Simulation summary

formula  space group  system  theory  remark  result
BSe  Fmm2  sheet, 3 layers  rVV10  -  electron affinity χ 3.33 eV
orthorhombic copper germanate  Pmma  Pt at the Cu position, 1/6 substitution  DFT-HSE06  not the ground state; doubtful: it includes the strain energy of another functional's geometry  energy of substitution 1.32 eV